| Compound | Theory | Remark | Log10 of the desorption rate constant in s⁻¹ (200 °C) | Log10 of the desorption rate constant in s⁻¹ (300 °C) | Log10 of the desorption rate constant in s⁻¹ (400 °C) |
|---|---|---|---|---|---|
| SiH₃Br adsorbate on Mo(111) | detailed balance with unit sticking on RPBE//rev-vdW-DF2 | the same calculation in rev-vdW-DF2 missed its lab check on binding energies | 2.4 | 4.8 | 6.4 |